trigonal HfWC (space group P3m1, trigonal) by PET-OMat-S (machine-learned potential) → minimum optical phonon frequency ω_min at the Γ point (imaginary modes negative) 120.4 cm-1